DFT results

Q: What does PBEsol give for tetragonal BaIn2PdPt (space group P4/nmm)?
A: The calculated electronic band gap is 0.00 eV.

Q: What does r2SCAN+SOC give for the (001) face of orthorhombic CuSiZr (space group Pnma) (slab thickness = 3.6 Å)?
A: The WF is 3.40 eV.

Q: What does HISS+SOC give for the (110) face of zinc-blende BePo (slab thickness = 10.3 Å)?
A: The ionization energy is 4.73 eV.

Q: What does HSE06 give for the (110) face of monoclinic MgTe4Y2 (space group C2/m) (slab thickness = 12.2 Å)?
A: The mean NN distance is 2.895 angstrom, the separation of the film's two opposite outermost atomic planes is 11.48 angstrom and the shortest interatomic distance d_min is 2.760 angstrom.

Task: estimate the PET-OMat-S (machine-learned potential) result for Y3Se2 (space group R-3c).
Answer: lowest optical-branch frequency at the BZ center (negative for an imaginary mode) -49.75 cm⁻¹

Task: estimate the r2SCAN+SOC result for the (100) surface of PdAg5 (space group Cmmm) (8.1 Å film).
Answer: average DOS within approximately ±0.2 eV of the Fermi level 0.259 states/eV per atom

Task: estimate the r2SCAN result for the Zn_Al defect (next to 3 Al, 1 Hf and 12 Mn) in trigonal Al3HfMn8 (space group P3m1) (1-in-9 replacement) (remark: doubtful: the cells may be in different spin or electronic states, so their differences needn't come from the stated change).
Answer: energy of substitution 0.50 eV

Q: What does SCAN give for hexagonal Ag3Cu (space group P6_3/mmc) (remark: doubtful: it includes the strain energy of another functional's geometry)?
A: The mixing enthalpy (reference states: Ag and Cu, both in space group P63/mmc) is 79.63 meV/atom.

Q: What does PBEsol give for hexagonal AlCNbZr (space group P-6m2)?
A: The average DOS within approximately ±0.2 eV of the Fermi level is 0.382 states/eV per atom, the Voigt–Reuss–Hill shear modulus is 104.0 GPa, the aggregate Young's modulus Y (VRH) is 256.4 GPa, the elastic modulus C11 is 296.5 GPa, the elastic modulus C12 is 93.89 GPa and the elastic modulus C13 is 99.05 GPa.

Q: What does mBJ give for triclinic Ag2CdSSeSnTe2 (space group P1)?
A: The onset of the high-absorption region (α ≥ 10/μm) is 1.817 eV, the optical reflectance for 589 nm light is 24.45 %, the 589 nm refractive index is 2.773, the imaginary refractive index (589 nm) is 0.668, the 193 nm refractive index is 1.807 and the imaginary refractive index (193 nm) is 1.772.

Task: estimate the vdW-DF3-opt2 result for the (010) face of orthorhombic Cd2O4Sn (space group Pbam) (slab thickness = 9.9 Å).
Answer: EA 5.38 eV

Task: estimate the r2SCAN result for the (010) face of monoclinic Ag2GeHgS3Te (space group Cm) (slab thickness = 8.0 Å).
Answer: surface formation energy 0.25 J m-2